DFT results

When a Ga atom (neighbours O at 1.78, 1.85 and 1.95 Å; H at 1.53 Å; nearest metal Ga at 3.17 Å; 1.53 Å from the defect) at an O vacancy holding two H (charge 0; as two H on metals; the missing O was bonded to 1 In and 2 Ga; nearest metals Ga at 1.6 Å, Ga at 2.1 Å, In at 2.4 Å, Ga at 3.2 Å and Ga at 3.6 Å) in amorphous In-Ga oxide (In:Ga = 1:5) is calculated with LAK on r2SCAN geometries (remark: such values missed their lab check; a learned potential made the glass; the sign means little, as η is near 1), the ⁷¹Ga C_Q is -27.1 MHz and the asymmetry ηQ of the quadrupole coupling tensor is 0.95. We ran HSE06 on an O vacancy with added H near the interface of HfO2/SiO2 on Si(001) (model 2) (2.6 Å into the amorphous SiO2 from interface 1, the upper (001) face of Si against SiO2) (remark: one site in one model; shallow levels aren't counted) and found that its charge state of lowest formation energy with EF at the silicon valence band edge is 1 e and its stable charge state with the Fermi level at the conduction band minimum of Si is -1 e. We ran r2SCAN+rVV10 on wurtzite AlN alloyed with Zn and Zr at 16.7% and 16.7% of the cation sites, respectively ((0001) layer under equibiaxial strain of -3%, one Al32Zn8Zr8N48 special quasi-random cell, domain-wall-free polarity inversion through the h-BN-like layered structure) and found that its VTS per cation is 21.21 Å3, its c/a ratio at the transition state is 1.607 and its theoretical Eg (at the transition state) is 2.0 eV. When planar-constrained hexagonal h-GaN with 8.33% of the cations replaced by Zn and 8.33% by Hf (Ga40Zn4Hf4N48 SQS supercell, one configuration, coherent with wurtzite (0001) at 0% biaxial strain) is calculated with LDA (remark: not checked against measurements), the ΔE relative to the wurtzite film is 450.3 meV per formula unit. When a single W adatom on Rh(111) under 1.5% of biaxial compression is calculated with transition-state theory on r2SCAN+rVV10 with PBEsol's prefactor (remark: not checked against measurements; the slab's magnetism may be an artefact), the hopping rate per path in the easiest direction at 25 °C is 130000 s⁻¹, the hopping rate per path in the easiest direction at 100 °C is 3.9e+06 s⁻¹, the hopping rate per path in the easiest direction at 250 °C is 1.9e+08 s⁻¹ and the hopping rate per path in the easiest direction at 400 °C is 1.6e+09 s⁻¹. We ran r2SCAN with a full core hole on an O atom (neighbours Ga at 1.83 Å (which has 4 O), Zn at 1.94 Å (4 O), Zn at 2.02 Å (4 O); 3.4 Å from the defect) at an O vacancy (charge 0; the missing O was bonded to 1 Ga and 3 Zn; nearest metals Ga at 1.6 Å, Zn at 1.8 Å, Zn at 2.5 Å, Zn at 2.7 Å and Ga at 3.6 Å) in a-Ga-Zn-O (cation ratio Ga:Zn = 1:1) (broadening of 1 eV, energy axis shifted so the ZnO peak matches experiment) (remark: such values missed their lab check; a learned potential made the glass) and found that its oxygen K-edge XAS onset (0.25 Mb cross-section threshold) is 531.78 eV, its centre of gravity of the oxygen K-edge X-ray absorption spectrum over 528–548 eV is 538.87 eV, its 1st peak energy in O K-XANES (of 3 peaks) is 534.5 eV, its energy of the 2nd of 3 maxima in the oxygen K-edge X-ray absorption spectrum is 538.0 eV and its O K-edge absorption peak energy (3rd of 3 peaks) is 543.6 eV. We ran HSE06 on a Pd-on-Be substitution (Pd_Be) in wurtzite BeO in P6_3mc (remark: this charge state isn't settled) and found that its Pd–O nearest-neighbour bond length for charge -1 is 2.04 Å, its palladium displacement from the lattice site in the -1 charge state is 0.06 Å, its Pd–O nearest-neighbour bond length for charge -2 is 2.07 Å, its palladium displacement from the lattice site in the -2 charge state is 0.17 Å, its Pd–Be nearest-neighbour bond length for charge -4 is 2.16 Å and its palladium displacement from the lattice site in the -4 charge state is 0.06 Å. We ran RPBE at r2SCAN's lattice on a pair made of a Si antisite on the Hf site and a B-on-Si substitution (Si_Hf–B_Si) in zircon-type HfSiO4 (charge -2, Cs symmetry, local vibrational mode: the 3rd highest of 3, in a phonon gap) (remark: its lab check passed, but had no case like this) and found that its harmonic wavenumber is 771 cm⁻¹.